1. a-InGaZnO4 (cooling rate 270 K/ps), O atom (bonded to 1 Ga and 3 Zn at 1.87 to 2.12 Å), quenched structure 3, no defects: LAK on r2SCAN geometries (remark: such values missed their lab check; a learned potential made the glass) oxygen-17 quadrupolar coupling C_Q 1.94 MHz